Simulation summary

crystal & space group & case & theory & remark & E_vac − E_F [eV] \\
\hline
(11-20)-oriented rhombohedral Ir3Co4 surface & No. 166 & 3.9 Å thick film & r2SCAN & - & 4.6 \\
(110)-oriented tetragonal Fe2CoPd3 surface & No. 123 & 3.7 Å thick film & PBEsol & - & 4.8 \\
(110)-oriented tetragonal MnAuAg surface & No. 107 & 11.7 Å thick film & r2SCAN & - & 4.5 \\
(010)-oriented orthorhombic BaIn2Ga surface & No. 38 & 7.6 Å thick film & HSEsol & - & 3.6 \\
(100)-oriented tetragonal HfGeSe surface & No. 129 & 14.7 Å thick film & HSE06 & doubtful: the k-mesh, or the interpolation on it, may be too coarse & 4.4 \\
(100)-oriented monoclinic Ti3Zr2C2N3 surface & No. 12 & 4.5 Å thick film & PBEsol & - & 4.0 \\
YNi4Sb2 & P42/mnm & (100) surface, 7.4 Å film & PBEsol & - & 4.5 \\
Ca2LaAg2Ge2 & - & thin film exposing the (11-20) face, slab thickness of about 11 Å, indexed in the ordered cell, Ag atoms nearest the surface replaced with Li & HSE06 & - & 2.9 \\